Formula & Case & Functional & Remark & Result \\
\hline
bare (111)-oriented bixbyite Y2O3 surface & etch step *Y + *OH + HCl(g) → *Y-Cl + H2O(g) (HCl turning OH into H2O; once the site has reacted with 1 HCl), cell area 1.94 nm² & r2SCAN+rVV10 & charges from the smooth valence density & Bader charge of the reacting O atom at the transition state -1.38 e; Bader charge of the reacting Cl atom at the transition state -0.55 e; Bader charge of the reacting H atom at the transition state 0.44 e \\
SiO2(101) (α-cristobalite, 4.9 single silanols/nm²) & reaction O-GeH3* + NH3 → O-GeH2(NH2)* + H2 (co-reactant's ligand exchange; following O-H* + Ge2H6 → O-GeH3* + GeH4; the grafted Ge is bonded to one O of the surface; GeH3 = germyl), cell area 1.63 nm² & r2SCAN+rVV10 & charges from the smooth valence density & Bader charge on the reacting O atom in the transition state -1.50 e; Bader charge on the reacting Ge atom in the transition state 1.78 e; Bader charge on the reacting N atom in the transition state -1.39 e \\
hydroxylated monoclinic-phase HfO2(-111) at 2.3 terminal OH, 2.3 bridging OH and 2.3 H2O per nm² & reaction O-H* + MoO2Cl2 → O-MoO2Cl* + HCl (first ligand exchange), cell area 1.31 nm² & r2SCAN+rVV10 & other bonds change too; the saddle covers only part of the step; charges from the smooth valence density & Bader charge on the reacting O atom in the transition state -1.26 e; Bader charge on the reacting H atom in the transition state 0.63 e; Bader charge on the reacting Mo atom in the transition state 2.63 e; Bader charge on the reacting Cl atom in the transition state -0.72 e \\
hydroxylated m-ZrO2(-111) surface with 4.5 nm⁻² of bridging OH & reaction O-H* + Zr(NEt2)4 → O-Zr(NEt2)3* + HNEt2 (first ligand exchange), cell area 1.33 nm² & r2SCAN+rVV10 & charges from the smooth valence density & Bader charge on the reacting O atom in the transition state -1.33 e; Bader charge on the reacting H atom in the transition state 0.57 e; Bader charge on the reacting Zr atom in the transition state 2.43 e; Bader charge on the reacting N atom in the transition state -1.26 e \\
hydroxylated rutile SnO2 (110) surface with terminal and bridging OH densities of 4.7 and 4.7 nm⁻² respectively & reaction O-H* + SnMe4 → O-SnMe3* + CH4 (first ligand exchange), 1.29 nm² supercell & r2SCAN+rVV10 & sensitive to the slab's thickness & Bader charge of the reacting O atom at the transition state -1.27 e; Bader charge of the reacting H atom at the transition state 0.44 e; Bader charge of the reacting Sn atom at the transition state 1.66 e; Bader charge of the reacting C atom at the transition state -0.65 e \\